At the N12 level, CoPt6Sn intermetallic (space group No. 123) shows an E_f of -0.22 eV atom⁻¹. At the DFT-PBEsol level, the zirconium tantalum vanadium oxide ZrTaV2O6 (space group No. 146) shows an E_f of -2.56 eV atom⁻¹. According to DFT-r2SCAN, DyCuPb intermetallic (space group No. 216) has an E_f of -0.36 eV atom⁻¹. According to RPA@r2SCAN, SrAg2Sn3 intermetallic (space group No. 191) has an E_f of -0.19 eV atom⁻¹.